Simulation summary

Crystal & Symmetry & Functional & E$_{form}$ [eV per atom] \\
\hline
ordered Na$_{0.4}$Li$_{0.6}$F & I4/mmm & PET-MAD-S 1.6 (machine-learned potential) & -3.1 \\
Pb$_2$NaRbF$_6$ & P4/mmm & LDA & -2.5 \\